Relaxed structures from a DFT study of Mg on Si's site at the C core of the basal 30° Shockley partial in SiC (P63mc)

They can include metastable forms and reference structures, such as a clean host or a free molecule. Learned potentials proposed many of the starting structures, and made any amorphous part.

The defect in the dipole's cell (C448MgSi447, charge +2), relaxed in r2SCAN:
896
Lattice="19.1785 -20.1684 -0.681 18.2296 20.1684 0.7312 0 0 12.3107" pbc="T T T"
C 20.726 -0.311 0.022
Si 11.852 0.219 0.041
Si 20.824 -2.201 0.14
C 15.395 -0.34 0.077
C 17.268 -17.957 0.183
Si 20.832 -17.33 0.191
C 20.884 -15.441 0.245
C 20.902 -5.353 0.246
Si 19.109 -4.731 0.233
C 19.063 -2.835 0.161
C 24.453 -2.791 0.196
Si 15.494 -2.228 0.199
Si 26.236 -2.169 0.231
C 15.551 -15.435 0.279
Si 19.113 -14.807 0.255
C 19.139 -12.913 0.288
C 24.499 -12.924 0.311
Si 15.588 -12.287 0.324
Si 20.925 -12.289 0.289
C 15.594 -10.407 0.327
C 20.932 -10.398 0.302
Si 17.372 -9.775 0.303
Si 22.714 -9.764 0.322
C 17.367 -7.884 0.287
C 22.708 -7.86 0.317
Si 15.588 -7.269 0.303
Si 20.92 -7.246 0.285
C 15.573 -5.389 0.278
Si 13.792 -4.778 0.331
Si 24.478 -4.702 0.282
C 13.761 -2.903 0.307
C 13.805 -12.905 0.364
C 10.256 -10.394 0.434
C 26.287 -10.402 0.38
Si 12.037 -9.778 0.38
Si 28.07 -9.772 0.444
C 12.034 -7.9 0.365
Si 10.252 -7.294 0.432
Si 26.285 -7.221 0.389
C 10.248 -5.428 0.446
C 26.283 -5.304 0.358
Si 10.251 -2.363 0.409
C 28.067 -7.855 0.47
Si 8.476 -4.794 0.515
Si 29.893 -4.709 0.531
C 31.669 -5.347 0.586
C 8.479 -2.918 0.564
C 29.927 -2.795 0.583
C 3.216 -2.844 0.67
Si 4.994 -2.22 0.662
Si 31.748 -2.199 0.672
Si 8.634 0.246 0.656
C 5.06 -0.325 0.764
C 31.844 -0.297 0.813
Si 3.316 0.315 0.782
Si 35.421 0.322 0.828
Si 30.129 0.376 0.866
C 3.419 2.205 0.871
Si 7.043 2.793 0.938
C 8.838 2.117 0.991
C 30.208 2.246 1.011
Si 33.747 2.849 0.951
C 7.085 4.689 0.992
Si 5.3 5.341 0.961
Si 7.11 7.86 1.036
Si 28.499 2.946 1.145
Si 10.695 5.295 1.11
Si 32.023 5.38 1.064
C 10.688 7.212 1.115
C 12.492 4.673 1.236
C 28.477 4.794 1.166
Si 26.703 5.423 1.249
C 26.707 7.292 1.238
Si 12.471 7.851 1.193
Si 28.485 7.907 1.177
C 12.463 9.754 1.206
Si 24.924 10.401 1.234
C 24.928 12.28 1.233
Si 12.472 12.92 1.239
C 24.999 2.268 1.333
Si 12.514 2.77 1.321
C 23.182 4.757 1.328
Si 16.072 5.344 1.312
Si 21.397 5.378 1.343
C 16.051 7.243 1.272
C 21.383 7.266 1.309
Si 17.825 7.876 1.298
Si 23.15 7.901 1.288
C 17.817 9.765 1.289
C 23.149 9.777 1.27
Si 14.247 10.388 1.254
Si 19.594 10.4 1.293
C 14.252 12.292 1.275
C 19.603 12.294 1.301
Si 17.827 12.915 1.306
Si 23.158 12.91 1.277
C 17.851 14.806 1.337
C 23.174 14.792 1.31
Si 16.082 15.437 1.332
Si 21.409 15.432 1.341
C 14.334 2.179 1.406
C 19.707 2.215 1.429
Si 17.911 2.835 1.419
Si 23.209 2.877 1.383
C 17.865 4.724 1.351
C 16.129 17.334 1.391
Si 17.923 17.963 1.413
Si 19.809 0.321 1.538
Si 25.093 0.395 1.485
C 17.997 19.859 1.491
C 18.067 -0.324 1.57
C 23.384 -0.294 1.551
Si 14.447 0.287 1.585
C 19.927 -17.958 1.715
Si 18.168 -17.326 1.731
C 16.406 -2.853 1.735
C 21.744 -2.82 1.7
Si 18.156 -2.212 1.687
Si 23.51 -2.188 1.702
C 12.658 -0.368 1.697
C 18.213 -15.439 1.788
Si 16.449 -14.803 1.819
Si 21.791 -14.813 1.793
C 21.817 -12.915 1.826
Si 18.253 -12.289 1.833
Si 23.605 -12.294 1.848
C 18.261 -10.403 1.84
Si 20.04 -9.769 1.838
C 20.034 -7.873 1.826
Si 18.251 -7.256 1.819
C 18.232 -5.368 1.784
C 23.586 -5.334 1.821
Si 16.447 -4.745 1.797
Si 21.785 -4.72 1.778
C 27.193 -2.74 1.835
Si 12.837 -2.25 1.822
C 16.47 -12.914 1.853
Si 12.924 -12.275 1.914
C 12.927 -10.403 1.91
C 23.609 -10.395 1.867
Si 14.704 -9.775 1.869
Si 25.393 -9.763 1.91
C 14.698 -7.889 1.852
C 25.388 -7.849 1.918
Si 12.916 -7.277 1.893
Si 23.598 -7.235 1.86
C 12.899 -5.398 1.883
Si 27.186 -4.68 1.907
Si 9.363 -9.775 1.983
C 9.361 -7.904 1.976
Si 7.588 -7.278 2.035
Si 28.966 -7.232 2.026
C 28.973 -5.317 2.041
Si 11.121 -4.777 1.97
C 11.079 -2.862 1.997
C 7.596 -5.405 2.063
Si 5.837 -4.75 2.117
Si 32.581 -4.725 2.148
Si 7.658 -2.262 2.143
Si 29.018 -2.186 2.114
C 5.871 -2.857 2.177
C 32.624 -2.822 2.21
Si 2.346 -2.208 2.219
C 7.799 -0.369 2.234
Si 34.431 -2.203 2.254
C 2.413 -0.312 2.298
C 29.151 -0.272 2.349
C 34.506 -0.306 2.35
Si 0.664 0.32 2.313
Si 6.01 0.29 2.295
Si 32.757 0.335 2.376
C 6.117 2.178 2.445
Si 4.339 2.823 2.428
C 32.842 2.22 2.483
C 4.39 4.716 2.484
Si 9.777 2.729 2.613
Si 31.106 2.875 2.556
C 9.788 4.648 2.616
C 31.123 4.751 2.608
Si 7.998 5.311 2.554
C 8.006 7.224 2.579
Si 9.792 7.849 2.644
C 27.592 2.336 2.709
Si 29.37 5.417 2.692
C 13.374 7.23 2.745
C 29.373 7.288 2.703
C 9.786 9.757 2.672
Si 11.569 10.391 2.736
Si 27.604 0.542 2.756
C 25.823 4.793 2.809
Si 13.392 5.326 2.776
C 18.72 7.256 2.844
C 24.041 7.283 2.826
Si 15.152 7.864 2.799
Si 20.49 7.888 2.845
Si 25.813 7.908 2.783
C 15.143 9.76 2.799
C 20.485 9.772 2.83
C 25.814 9.776 2.765
Si 16.924 10.394 2.825
Si 22.26 10.405 2.814
C 11.569 12.303 2.763
C 16.93 12.292 2.84
C 22.267 12.292 2.818
Si 15.152 12.914 2.824
Si 20.495 12.916 2.842
C 11.603 2.132 2.871
C 22.358 2.232 2.939
Si 15.236 2.821 2.931
Si 25.819 2.937 2.851
C 15.19 4.711 2.852
C 20.527 4.737 2.893
Si 18.741 5.362 2.883
Si 24.043 5.406 2.853
C 15.175 14.81 2.854
C 20.516 14.803 2.874
Si 18.749 15.436 2.886
C 18.792 17.33 2.943
C 17.04 2.204 2.968
Si 20.57 2.851 2.954
C 15.413 -0.34 3.116
C 20.714 -0.313 3.094
C 26.039 -0.267 3.081
Si 17.156 0.309 3.08
Si 22.449 0.34 3.063
C 19.061 -2.836 3.24
Si 20.82 -2.202 3.218
C 17.266 -17.956 3.259
Si 20.834 -17.331 3.266
C 20.885 -15.441 3.322
Si 19.114 -14.807 3.332
C 20.901 -5.354 3.324
Si 19.108 -4.732 3.311
C 13.754 -2.877 3.345
C 24.446 -2.794 3.277
Si 15.5 -2.227 3.259
Si 26.226 -2.166 3.316
Si 11.789 0.253 3.277
C 15.55 -15.434 3.355
C 13.805 -12.904 3.441
C 19.14 -12.914 3.366
C 24.497 -12.921 3.388
Si 15.587 -12.287 3.4
Si 20.925 -12.289 3.366
C 15.593 -10.406 3.402
C 20.932 -10.398 3.379
Si 17.371 -9.773 3.38
Si 22.714 -9.765 3.4
C 12.033 -7.899 3.443
C 17.365 -7.882 3.363
C 22.707 -7.862 3.395
Si 15.586 -7.265 3.38
Si 20.92 -7.247 3.363
C 15.569 -5.382 3.351
C 26.281 -5.305 3.438
Si 13.789 -4.766 3.394
Si 24.475 -4.703 3.361
C 10.256 -10.393 3.512
C 26.287 -10.401 3.458
Si 12.037 -9.776 3.457
Si 28.07 -9.77 3.521
C 28.067 -7.854 3.547
Si 10.253 -7.29 3.5
Si 26.284 -7.221 3.467
C 10.249 -5.422 3.515
Si 8.478 -4.792 3.602
Si 29.891 -4.702 3.611
Si 10.234 -2.321 3.626
C 31.668 -5.344 3.663
C 8.477 -2.918 3.668
C 3.218 -2.843 3.742
C 29.92 -2.786 3.665
Si 4.998 -2.22 3.732
Si 31.741 -2.194 3.752
C 5.074 -0.325 3.808
Si 3.324 0.314 3.84
C 31.828 -0.292 3.893
Si 8.589 0.265 3.861
Si 35.419 0.323 3.903
C 3.422 2.204 3.946
Si 30.101 0.38 3.987
Si 7.032 2.807 4.02
Si 33.744 2.85 4.028
Si 5.297 5.345 4.039
C 8.808 2.142 4.08
C 30.196 2.253 4.092
C 7.079 4.699 4.07
Si 32.022 5.381 4.142
Si 7.11 7.861 4.113
C 10.218 -0.504 4.162
Si 28.479 2.951 4.247
C 28.478 4.804 4.242
Si 10.699 5.301 4.184
C 10.69 7.217 4.191
C 12.504 4.694 4.306
Si 26.704 5.427 4.329
C 16.052 7.247 4.35
C 26.707 7.296 4.316
Si 12.473 7.855 4.268
Si 28.485 7.909 4.254
C 12.464 9.758 4.283
C 23.148 9.778 4.348
Si 14.248 10.39 4.331
Si 24.924 10.403 4.312
C 24.929 12.282 4.311
Si 12.472 12.922 4.317
C 24.987 2.261 4.411
Si 12.54 2.803 4.394
C 17.866 4.726 4.429
C 23.178 4.757 4.406
Si 16.075 5.35 4.391
Si 21.396 5.378 4.422
C 21.382 7.267 4.387
Si 17.826 7.877 4.376
Si 23.149 7.902 4.366
C 17.817 9.767 4.366
Si 19.595 10.401 4.371
C 14.251 12.294 4.353
C 19.603 12.294 4.38
Si 17.827 12.915 4.384
Si 23.158 12.911 4.354
C 17.851 14.806 4.415
C 23.174 14.793 4.384
Si 16.082 15.437 4.409
Si 21.41 15.433 4.417
C 14.362 2.193 4.477
C 19.709 2.216 4.508
Si 17.915 2.837 4.498
Si 23.208 2.875 4.461
C 16.128 17.335 4.466
Si 17.922 17.964 4.49
C 18.063 -0.322 4.644
C 23.35 -0.294 4.613
Si 14.55 0.299 4.642
Si 19.807 0.321 4.615
Si 25.068 0.375 4.565
C 17.995 19.86 4.569
C 12.86 -0.37 4.71
C 19.93 -17.96 4.792
Si 18.169 -17.328 4.808
C 16.396 -2.847 4.81
C 21.735 -2.823 4.777
Si 18.152 -2.211 4.764
Si 23.498 -2.184 4.778
C 18.214 -15.44 4.865
Si 16.449 -14.802 4.896
Si 21.787 -14.81 4.871
C 16.469 -12.912 4.93
C 21.815 -12.913 4.903
Si 18.253 -12.289 4.91
Si 23.604 -12.293 4.925
C 18.26 -10.402 4.918
C 23.609 -10.395 4.945
Si 14.709 -9.777 4.947
Si 20.039 -9.769 4.916
C 14.707 -7.896 4.929
C 20.032 -7.872 4.904
Si 18.248 -7.255 4.896
Si 23.597 -7.236 4.938
C 18.228 -5.366 4.861
C 23.583 -5.337 4.898
Si 16.442 -4.741 4.874
Si 21.783 -4.721 4.856
C 27.192 -2.738 4.911
Si 12.884 -2.26 4.887
Si 12.926 -12.271 4.991
C 12.929 -10.398 4.988
Si 25.392 -9.762 4.988
C 25.388 -7.848 4.996
Si 12.932 -7.288 4.968
C 12.931 -5.422 4.955
Si 11.158 -4.835 5.038
Si 27.187 -4.673 4.986
Si 9.365 -9.768 5.061
C 9.366 -7.89 5.055
Si 7.588 -7.275 5.113
Si 28.966 -7.23 5.103
C 7.592 -5.403 5.142
C 28.973 -5.317 5.119
C 11.175 -3.004 5.051
Si 5.83 -4.753 5.195
Si 32.583 -4.725 5.224
Si 7.606 -2.247 5.22
Si 29.016 -2.159 5.206
C 5.846 -2.867 5.256
C 32.628 -2.823 5.283
Si 2.355 -2.208 5.297
Si 34.432 -2.202 5.329
C 7.616 -0.353 5.32
C 2.434 -0.312 5.374
C 34.513 -0.305 5.421
Si 0.673 0.319 5.389
Si 5.929 0.307 5.38
Si 32.767 0.336 5.449
C 29.142 -0.257 5.473
C 6.095 2.193 5.523
Si 4.33 2.835 5.506
C 32.843 2.222 5.557
Si 31.103 2.876 5.632
C 4.384 4.723 5.561
Si 8 5.315 5.63
Si 9.798 2.749 5.672
C 9.794 4.661 5.69
C 31.124 4.755 5.685
C 8.006 7.228 5.657
Si 9.791 7.852 5.721
C 9.786 9.76 5.749
C 27.585 2.376 5.781
Si 29.374 5.428 5.765
C 13.376 7.242 5.821
C 29.375 7.296 5.779
C 25.816 9.781 5.843
Si 11.57 10.392 5.814
C 11.569 12.303 5.841
C 10.254 -0.5 5.911
C 11.642 2.167 5.914
Si 25.828 2.941 5.916
C 15.192 4.719 5.931
C 25.818 4.801 5.886
Si 13.396 5.342 5.854
Si 24.044 5.409 5.93
C 18.72 7.256 5.923
C 24.04 7.287 5.903
Si 15.154 7.869 5.877
Si 20.49 7.888 5.924
Si 25.814 7.911 5.86
C 15.144 9.763 5.877
C 20.485 9.772 5.909
Si 16.925 10.396 5.903
Si 22.26 10.406 5.892
C 16.931 12.293 5.917
C 22.268 12.294 5.896
Si 15.153 12.914 5.902
Si 20.495 12.917 5.92
C 15.176 14.81 5.932
C 17.045 2.209 6.049
C 22.359 2.23 6.021
Si 15.239 2.83 6.013
Si 20.572 2.851 6.035
C 20.527 4.737 5.972
Si 18.741 5.363 5.963
C 20.518 14.804 5.952
Si 18.751 15.437 5.964
C 18.796 17.333 6.02
C 25.946 -0.285 6.087
Si 22.448 0.338 6.138
Si 27.581 0.559 6.137
C 15.443 -0.33 6.206
C 20.711 -0.313 6.178
Si 11.888 0.287 6.154
Si 17.174 0.315 6.172
C 17.267 -17.957 6.336
Si 20.834 -17.331 6.346
C 19.058 -2.835 6.317
Si 15.508 -2.218 6.346
Si 20.817 -2.202 6.296
C 15.55 -15.434 6.433
C 20.884 -15.441 6.4
Si 19.114 -14.808 6.41
C 19.139 -12.914 6.443
Si 20.925 -12.289 6.444
C 17.365 -7.881 6.442
Si 20.919 -7.247 6.441
C 15.569 -5.379 6.432
C 20.9 -5.354 6.402
Si 19.107 -4.731 6.388
Si 24.471 -4.703 6.438
C 13.761 -2.87 6.43
C 24.432 -2.802 6.351
Si 26.204 -2.15 6.371
C 13.805 -12.903 6.519
C 24.498 -12.922 6.465
Si 15.587 -12.286 6.479
C 15.593 -10.404 6.482
C 20.932 -10.398 6.457
C 26.286 -10.398 6.534
Si 12.038 -9.772 6.536
Si 17.371 -9.772 6.458
Si 22.713 -9.764 6.478
C 12.034 -7.893 6.52
C 22.707 -7.861 6.474
Si 15.586 -7.263 6.458
Si 26.284 -7.218 6.545
C 26.28 -5.301 6.516
Si 13.79 -4.761 6.475
Si 10.258 -2.299 6.517
C 10.258 -10.391 6.589
Si 28.07 -9.769 6.599
C 28.067 -7.853 6.624
Si 10.255 -7.28 6.587
C 10.254 -5.405 6.599
C 31.672 -5.347 6.741
Si 8.483 -4.778 6.668
Si 29.896 -4.704 6.686
C 8.496 -2.898 6.713
C 29.936 -2.797 6.737
C 3.222 -2.842 6.826
Si 5.003 -2.218 6.818
Si 31.754 -2.194 6.827
Si 8.675 0.265 6.761
C 5.078 -0.324 6.917
Si 3.326 0.314 6.937
C 31.874 -0.295 6.967
Si 35.42 0.322 6.978
Si 30.149 0.355 7.037
C 3.422 2.204 7.027
C 8.838 2.134 7.132
Si 7.045 2.798 7.086
Si 33.745 2.849 7.103
C 7.083 4.695 7.145
Si 5.299 5.342 7.114
C 30.201 2.247 7.166
Si 32.022 5.382 7.219
Si 7.108 7.865 7.19
Si 28.486 2.984 7.295
C 28.489 4.83 7.319
Si 10.694 5.311 7.264
C 10.687 7.224 7.269
Si 12.472 7.855 7.348
Si 28.486 7.91 7.332
C 12.503 4.718 7.375
Si 26.708 5.43 7.401
C 16.051 7.247 7.43
C 26.707 7.3 7.392
Si 23.15 7.902 7.444
C 12.465 9.758 7.362
C 17.817 9.767 7.444
C 23.149 9.778 7.426
Si 14.249 10.39 7.41
Si 19.595 10.401 7.448
Si 24.925 10.403 7.39
C 14.253 12.293 7.431
C 24.929 12.282 7.389
Si 12.473 12.921 7.395
Si 23.158 12.912 7.433
C 25 2.255 7.487
Si 12.519 2.823 7.466
Si 23.217 2.872 7.539
C 17.865 4.727 7.509
C 23.181 4.755 7.484
Si 16.073 5.35 7.473
Si 21.398 5.377 7.5
C 21.383 7.266 7.465
Si 17.825 7.877 7.455
C 19.603 12.294 7.457
Si 17.827 12.916 7.462
C 17.851 14.806 7.492
C 23.175 14.795 7.466
Si 16.082 15.437 7.486
Si 21.411 15.433 7.497
C 16.128 17.335 7.543
C 12.816 -0.386 7.633
Si 25.07 0.362 7.625
C 14.347 2.204 7.553
C 19.709 2.216 7.589
Si 17.915 2.838 7.58
Si 17.922 17.964 7.567
C 17.996 19.86 7.643
C 18.069 -0.321 7.734
C 23.352 -0.298 7.707
Si 14.508 0.313 7.709
Si 19.811 0.322 7.702
Si 18.156 -2.21 7.845
C 19.927 -17.959 7.87
Si 18.168 -17.328 7.886
C 18.213 -15.44 7.943
Si 21.791 -14.814 7.949
C 18.231 -5.366 7.94
Si 21.782 -4.721 7.935
C 16.403 -2.849 7.89
C 21.735 -2.823 7.857
Si 23.5 -2.187 7.856
Si 16.449 -14.803 7.973
C 16.47 -12.914 8.008
C 21.816 -12.915 7.981
Si 18.253 -12.289 7.988
Si 23.604 -12.292 8.003
C 18.26 -10.403 7.995
C 23.609 -10.394 8.022
Si 14.704 -9.771 8.024
Si 20.04 -9.768 7.993
C 14.696 -7.882 8.006
C 20.033 -7.872 7.982
Si 12.914 -7.266 8.046
Si 18.25 -7.254 7.975
Si 23.597 -7.234 8.017
C 12.897 -5.378 8.032
C 23.584 -5.335 7.978
Si 16.446 -4.742 7.953
C 27.207 -2.719 7.979
Si 12.856 -2.227 7.974
Si 12.926 -12.271 8.07
C 12.928 -10.399 8.065
Si 9.364 -9.772 8.137
Si 25.393 -9.762 8.066
C 9.363 -7.898 8.128
C 25.388 -7.847 8.074
Si 11.121 -4.747 8.123
Si 27.192 -4.664 8.059
C 11.079 -2.792 8.147
Si 7.59 -7.273 8.188
Si 28.967 -7.23 8.18
C 7.601 -5.397 8.215
C 28.976 -5.317 8.195
Si 5.842 -4.745 8.272
Si 32.584 -4.726 8.303
C 5.885 -2.85 8.333
Si 7.679 -2.251 8.295
Si 29.052 -2.169 8.278
C 32.631 -2.825 8.364
Si 2.348 -2.207 8.373
Si 34.435 -2.203 8.409
C 7.854 -0.358 8.384
C 2.415 -0.312 8.45
Si 6.032 0.294 8.447
C 34.522 -0.307 8.505
Si 0.664 0.32 8.467
Si 32.776 0.332 8.531
Si 27.646 0.555 8.516
C 29.28 -0.292 8.573
C 6.125 2.18 8.598
C 32.848 2.22 8.636
Si 4.342 2.823 8.582
C 4.391 4.716 8.639
Si 9.773 2.767 8.743
Si 31.107 2.872 8.702
Si 7.989 5.328 8.707
C 7.999 7.236 8.734
C 9.767 4.682 8.767
C 31.126 4.753 8.763
Si 29.375 5.427 8.846
Si 9.789 7.852 8.8
C 9.786 9.76 8.828
C 27.625 2.373 8.861
Si 13.389 5.33 8.936
C 13.373 7.235 8.904
C 29.376 7.296 8.862
Si 25.815 7.909 8.938
C 25.815 9.778 8.921
Si 11.569 10.391 8.892
C 11.57 12.303 8.919
C 11.57 2.298 8.951
Si 25.853 2.932 8.986
C 15.187 4.712 9.012
C 25.828 4.795 8.96
Si 18.741 5.362 9.042
Si 24.05 5.404 9.005
C 18.72 7.256 9.001
C 24.043 7.284 8.98
Si 15.152 7.866 8.957
Si 20.49 7.887 9.001
C 15.143 9.76 8.955
C 20.485 9.772 8.986
Si 16.924 10.394 8.98
Si 22.26 10.406 8.969
C 16.931 12.292 8.995
C 22.267 12.292 8.973
Si 15.153 12.914 8.98
Si 20.494 12.917 8.997
C 15.178 14.809 9.01
C 20.516 14.804 9.029
Si 18.749 15.436 9.041
C 17.036 2.204 9.127
C 22.362 2.23 9.099
Si 15.229 2.82 9.092
Si 20.573 2.85 9.114
C 20.528 4.736 9.051
C 18.793 17.331 9.097
C 26.077 -0.244 9.196
Si 17.148 0.309 9.248
Si 22.456 0.34 9.223
C 15.404 -0.339 9.277
C 20.717 -0.312 9.265
C 17.268 -17.958 9.415
Si 20.835 -17.331 9.421
C 19.059 -2.835 9.399
C 24.454 -2.787 9.425
Si 15.496 -2.226 9.417
Si 20.82 -2.202 9.377
Si 26.237 -2.134 9.448
Mg 11.686 0.227 9.351
C 15.551 -15.435 9.512
C 20.885 -15.441 9.477
Si 19.114 -14.808 9.487
C 19.14 -12.914 9.521
C 24.496 -12.92 9.544
Si 20.925 -12.289 9.522
C 20.932 -10.398 9.535
Si 17.371 -9.773 9.535
C 17.365 -7.882 9.518
Si 15.586 -7.265 9.536
Si 20.919 -7.246 9.52
C 15.57 -5.382 9.507
C 20.9 -5.353 9.481
Si 13.791 -4.764 9.55
Si 19.107 -4.731 9.468
Si 24.48 -4.696 9.513
C 13.753 -2.88 9.501
C 13.805 -12.904 9.597
Si 15.588 -12.287 9.555
C 15.593 -10.406 9.556
C 26.286 -10.399 9.614
Si 12.038 -9.775 9.611
Si 22.714 -9.764 9.556
C 12.035 -7.896 9.596
C 22.707 -7.861 9.552
Si 26.286 -7.218 9.621
C 26.284 -5.299 9.589
C 10.257 -10.392 9.667
Si 28.07 -9.77 9.677
C 28.067 -7.854 9.702
Si 10.255 -7.287 9.651
C 10.252 -5.416 9.666
C 31.673 -5.351 9.819
Si 8.479 -4.794 9.758
Si 29.898 -4.712 9.765
C 8.477 -2.917 9.829
C 29.939 -2.809 9.822
Si 10.248 -2.348 9.831
C 3.221 -2.842 9.896
Si 5.002 -2.218 9.886
Si 31.757 -2.195 9.909
C 5.08 -0.322 9.956
Si 3.325 0.315 9.991
Si 8.566 0.301 10.047
C 31.878 -0.297 10.06
Si 35.423 0.321 10.061
Si 30.153 0.36 10.094
C 3.424 2.204 10.101
C 8.814 2.161 10.231
C 30.219 2.241 10.248
Si 7.03 2.815 10.175
Si 33.746 2.849 10.181
C 7.076 4.705 10.225
Si 5.295 5.348 10.195
Si 10.692 5.3 10.338
Si 32.023 5.38 10.296
C 10.687 7.216 10.347
Si 7.107 7.864 10.27
Si 28.507 2.95 10.36
C 28.487 4.804 10.402
Si 12.471 7.851 10.428
Si 28.486 7.909 10.411
C 12.464 9.755 10.44
Si 12.51 2.775 10.526
C 12.495 4.686 10.466
Si 16.07 5.345 10.55
Si 26.71 5.423 10.477
C 16.05 7.244 10.508
C 21.384 7.266 10.543
C 26.709 7.294 10.47
Si 17.824 7.876 10.533
Si 23.151 7.901 10.52
C 17.817 9.765 10.522
C 23.149 9.777 10.503
Si 14.248 10.388 10.487
Si 19.594 10.4 10.526
Si 24.925 10.403 10.467
C 14.253 12.292 10.508
C 19.603 12.294 10.535
C 24.929 12.282 10.464
Si 12.474 12.918 10.472
Si 17.827 12.915 10.54
Si 23.158 12.912 10.508
C 23.175 14.795 10.538
C 10.049 -0.621 10.614
C 14.333 2.17 10.625
C 25.005 2.27 10.559
Si 23.217 2.876 10.613
C 17.863 4.724 10.587
C 23.183 4.756 10.56
Si 21.399 5.378 10.577
C 17.852 14.806 10.57
Si 16.082 15.437 10.565
Si 21.411 15.434 10.572
C 16.129 17.334 10.623
Si 17.923 17.963 10.646
Si 25.116 0.396 10.677
C 19.705 2.215 10.666
Si 17.909 2.834 10.657
C 17.998 19.859 10.725
C 18.051 -0.323 10.812
C 23.398 -0.291 10.783
Si 14.485 0.266 10.798
Si 19.801 0.321 10.779
C 19.93 -17.96 10.948
C 21.747 -2.818 10.933
Si 18.147 -2.212 10.923
Si 23.516 -2.185 10.931
Si 18.169 -17.328 10.964
C 18.214 -15.44 11.021
Si 21.786 -14.809 11.027
C 18.228 -5.366 11.018
Si 16.441 -4.743 11.032
Si 21.787 -4.719 11.011
C 16.391 -2.848 10.97
C 12.847 -0.479 10.996
Si 16.449 -14.803 11.051
C 16.47 -12.913 11.086
C 21.814 -12.912 11.059
Si 12.925 -12.274 11.148
Si 18.253 -12.289 11.065
Si 23.604 -12.293 11.082
C 12.928 -10.401 11.143
C 18.26 -10.403 11.073
C 23.609 -10.395 11.101
Si 14.71 -9.781 11.102
Si 20.039 -9.769 11.071
Si 25.393 -9.762 11.144
C 14.709 -7.901 11.084
C 20.032 -7.872 11.059
Si 12.935 -7.294 11.124
Si 18.248 -7.255 11.052
Si 23.599 -7.233 11.093
C 12.936 -5.432 11.112
C 23.588 -5.332 11.053
Si 27.189 -4.674 11.136
C 27.201 -2.732 11.061
Si 12.887 -2.3 11.077
Si 9.365 -9.77 11.215
C 9.365 -7.893 11.206
C 25.389 -7.847 11.15
Si 11.16 -4.86 11.203
C 11.178 -3.043 11.238
Si 7.588 -7.279 11.267
Si 28.966 -7.233 11.259
C 7.59 -5.408 11.295
C 28.974 -5.321 11.273
Si 5.828 -4.754 11.35
Si 29.029 -2.186 11.341
Si 32.584 -4.728 11.381
C 5.842 -2.867 11.412
C 32.631 -2.827 11.445
Si 7.599 -2.248 11.382
Si 2.354 -2.208 11.451
Si 34.435 -2.204 11.488
C 2.433 -0.312 11.526
C 7.588 -0.346 11.497
Si 0.673 0.318 11.545
Si 5.907 0.314 11.54
C 29.181 -0.278 11.582
C 34.52 -0.308 11.588
Si 32.776 0.332 11.608
C 6.094 2.197 11.679
C 32.85 2.219 11.717
Si 4.327 2.838 11.663
C 4.383 4.725 11.718
Si 9.794 2.738 11.837
Si 31.114 2.874 11.779
C 9.793 4.652 11.849
C 31.126 4.751 11.842
Si 8 5.312 11.786
C 8.006 7.225 11.812
Si 27.621 0.541 11.897
C 27.603 2.336 11.929
Si 29.374 5.419 11.922
C 29.374 7.288 11.94
Si 9.791 7.848 11.878
C 9.786 9.757 11.905
C 25.827 4.792 12.039
Si 13.386 5.318 12.015
C 13.372 7.226 11.982
Si 15.15 7.862 12.034
Si 25.816 7.908 12.015
C 15.142 9.758 12.033
C 25.816 9.778 11.998
Si 11.569 10.39 11.97
Si 22.26 10.406 12.046
C 11.569 12.301 11.996
C 22.269 12.293 12.05
C 11.621 2.121 12.075
Si 25.828 2.937 12.071
C 15.184 4.703 12.087
C 20.529 4.736 12.126
Si 18.741 5.361 12.117
Si 24.047 5.405 12.083
C 18.721 7.255 12.078
C 24.043 7.283 12.058
Si 20.49 7.888 12.078
C 20.485 9.772 12.063
Si 16.924 10.393 12.058
C 16.931 12.291 12.073
Si 15.153 12.913 12.057
Si 20.495 12.917 12.075
C 15.177 14.808 12.088
C 20.518 14.804 12.106
Si 18.75 15.437 12.119
C 10.187 -0.564 12.169
C 17.029 2.202 12.204
C 22.365 2.231 12.173
Si 15.218 2.808 12.164
Si 20.573 2.85 12.188
C 18.796 17.332 12.175
C 26.068 -0.262 12.319
Si 17.14 0.307 12.335
Si 22.467 0.341 12.294
